[r2SCAN+rVV10] (001)-stacked superlattice of perovskite-structured BaTiO3 and BaSnO3, (2,2) stacking, σ = 0, SG Amm2 (remark: not checked against measurements): fraction of O character at the top of the valence band = 0.99, CBM Sn fraction = 0.46, CBM O fraction = 0.30, CBM Ti fraction = 0.24